{"compound": "Ti2GaAl", "space_group": "Cmmm", "system": "+1.5% biaxial strain in the (100) plane", "method": "PBEsol", "cell length a [Å]": 5.508, "unit-cell parameter b [Å]": 8.074, "cell parameter along the c axis [Å]": 2.841, "mass density [g/cm3]": 5.058, "nearest-neighbor distance averaged over all atoms [Å]": 2.754, "minimum first-shell coordination distance d_min of Ga [Å]": 2.754}
{"compound": "α-tin", "space_group": "Fd3̄m", "method": "RPBE", "near-Fermi-level density of states (DOS, window half-width ≈ 0.2 eV) [states/eV per atom]": 0.039}
{"compound": "Al₆GaBSb₈", "space_group": "P4̄2m", "method": "PET-OMAD-S (machine-learned potential)", "E_f [eV per atom]": -0.01}
{"compound": "B1 silicon carbide", "method": "PBE", "near-Fermi-level density of states (DOS, window half-width ≈ 0.2 eV) [states/eV per atom]": 0.159, "average Fermi velocity [10⁵ m/s]": 5.020, "G_VRH [GPa]": 197.6, "E_VRH [GPa]": 467.4, "energy relative to the R3̄m phase [meV/atom]": 416.4, "νH": 0.183, "experiment": "SiC (6H, P63mc): Young's modulus = 470 GPa (single crystal, 298 K, indentation on basal plane; platelets with minor 4H, indentation elastic recovery); SiC (phase not stated): Poisson's ratio = 0.16 (ceramic, hot-pressed); SiC (α, P63mc): shear modulus = 177 GPa (ceramic, sintered)"}
{"compound": "NiTiGe₂", "space_group": "Pmn2₁", "system": "-2.25% (001) biaxial strain", "method": "LDA", "computed electronic band gap [eV]": 0.00}
{"compound": "Zn₂Mg₂S₃Se", "space_group": "P3m1", "method": "PBE", "remark": "without LO-TO splitting", "ω_max(Γ) [1/cm]": 369}
{"compound": "yttrium monosulfide (YS)", "space_group": "Fm3̄m", "system": "in the unit cell of ScS", "method": "SCAN", "near-Fermi-level density of states (DOS, window half-width ≈ 0.2 eV) [states/eV per atom]": 0.357, "average Fermi velocity [10⁵ m/s]": 10.65}
{"compound": "Nb2C", "space_group": "P-3m1", "method": "PBE", "remark": "without LO-TO splitting", "ω_max(Γ) [1/cm]": 605}
{"compound": "Ga₂ScLi₃S₆", "system": "sheet, in the unit cell of Li₃AlGa₂S₆", "method": "HSE06", "computed direct gap Eg,dir [eV]": 3.957}
{"compound": "TiSiC₂", "space_group": "P3m1", "system": "+2% equibiaxial strain in (0001), other strain components zero", "method": "HSE06", "computed direct gap Eg,dir [eV]": 2.270}
{"compound": "ordered Ga₀.₅In₀.₅Sb", "space_group": "F4̄3m", "method": "r2SCAN", "remark": "doubtful: it includes the strain energy of another functional's geometry", "total-energy difference E − E(ordered P4̄m2) [meV/atom]": 6.658}
{"compound": "ordered AlP₀.₈₇₅As₀.₁₂₅", "space_group": "Cm", "method": "MACE-MPA-0+D3(BJ) (machine-learned potential)", "wavenumber of the lowest-lying optical phonon at the Brillouin zone centre (negative if imaginary) [1/cm]": 94.52}
{"compound": "Zr₂InRbO₆", "space_group": "I4̄2m", "system": "under 6 GPa", "method": "HSE06@PBE", "computed electronic band gap [eV]": 3.33}
{"compound": "MoWP₂Cl₂", "space_group": "P6̄m2", "method": "HSEsol", "computed electronic band gap [eV]": 0.00}
{"compound": "ordered Si₀.₅Ge₀.₅C₇", "space_group": "Imm2", "system": "+3% (001) biaxial strain", "method": "rSCAN", "computed direct gap Eg,dir [eV]": 1.828}
{"compound": "zinc-blende boron phosphide", "space_group": "F4̄3m", "system": "-2.4% (110) biaxial strain", "method": "PBEsol", "wavenumber of the lowest-lying optical phonon at the Brillouin zone centre (negative if imaginary) [1/cm]": 827.3, "mean electronic dielectric constant ε∞": 9.356, "long-wavelength index of refraction (isotropic average)": 3.059, "experiment": "unstrained BP (F-43m): refractive index = 3.34 (at 458 nm, 298 K, Brewster angle); unstrained BP (zincblende, F-43m): electronic permittivity = 8.6"}
{"compound": "Zn₂Hg₃CdS₆", "space_group": "P3m1", "method": "LDA", "remark": "doubtful: the gap is so narrow that the bands may be crossed or inverted", "computed electronic band gap [eV]": 0.03}
{"compound": "ordered W₀.₅Mo₀.₅Te₂", "space_group": "P6̄m2", "method": "HSE06@PBE", "computed electronic band gap [eV]": 1.15}
{"compound": "CoPt₂Mn", "space_group": "P3m1", "method": "PBE", "remark": "not the ground state", "net magnetization [Bohr magnetons per atom]": 1.45}
{"compound": "Li2ZrWO6", "space_group": "R3", "system": "-3% biaxial strain in the (0001) plane", "method": "PBE", "volume [A^3/atom]": 10.6}
{"compound": "Mn₂SbVO₆", "space_group": "P1̄", "method": "PBE+U", "largest atomic spin magnetic moment [Bohr magnetons]": 4.600}
{"compound": "Ta₃W₂", "space_group": "Fmmm", "system": "uniaxial ε_[100] = -3%, ε⊥ = 0", "method": "PBEsol", "near-Fermi-level density of states (DOS, window half-width ≈ 0.2 eV) [states/eV per atom]": 0.780, "strain-induced change in total energy [meV/atom]": 19.69, "uniaxial stress (tension positive) [GPa]": -12.70}
{"compound": "LaBi2", "space_group": "Cmce", "method": "PET-OMat-S (machine-learned potential)", "remark": "without LO-TO splitting", "ω_max(Γ) [1/cm]": 124}
{"compound": "AlMn₂Sb", "space_group": "P2₁", "method": "PET-OMat-S (machine-learned potential)", "G_VRH [GPa]": 42.01, "E_VRH [GPa]": 111.7, "νH": 0.330, "speed of sound (longitudinal, polycrystalline) [km/s]": 4.901, "S-wave velocity of the polycrystalline material [km/s]": 2.471, "elastic-constant Debye temperature TD [K]": 330.1}